First-principles data

1. FeMnZr (Imma): r²SCAN calculated electronic band gap 0.00 eV
2. Ni3Cs2F8 (C2/m): r²SCAN+U elastic shear modulus 15 GPa, Young's modulus E 40 GPa
3. BiSi2O4 (P1): r²SCAN+rVV10 atomic volume 17.3 Å3/atom
4. Ta2Mn3Fe (P4/mmm): r²SCAN elastic shear modulus 84 GPa, Young's modulus E 217 GPa
5. Nb2MoZn6 (Cmc21): r²SCAN atomic volume 14.3 Å3/atom
6. Ba2MoN2 (P63/m): r²SCAN formation energy -0.74 eV/atom
7. GdLuY2RuBr5 (P1): r²SCAN (remark: the magnetic order is undecided) net magnetization 0.00 μB per atom
8. Al2SbAs(110) surface (I-42d): r²SCAN specific surface energy 0.73 J/m2
9. Sn3Si (P-1): r²SCAN D_calc 5.10 g/cm³, formation energy ΔEcp relative to the most competing phases 61 meV per atom, cohesive energy of the solid 3.55 eV/atom, D(EF) 0.03 per eV per atom
10. AuSbTe3 (P1): r²SCAN+rVV10 atomic volume 28.8 Å3/atom
11. RuNa2F6 (P4_2/mnm): r²SCAN K0 41 GPa
12. CoCdS2 (R3m): HSE calculated electronic band gap 2.74 eV
13. AlCu5La12Si3Se9S19 (P1): HSE calculated electronic band gap 2.60 eV
14. IrLaSi (P2_13): r²SCAN D_calc 9.06 g/cm³, cohesive energy of the solid 6.33 eV/atom, D(EF) 0.303 per eV per atom
15. zinc aluminum selenide (P-3m1): r²SCAN elastic shear modulus 26 GPa, Young's modulus E 65 GPa
16. Bi2GaLi3(121) surface (Ibam): r²SCAN+rVV10 specific surface energy 0.37 J/m2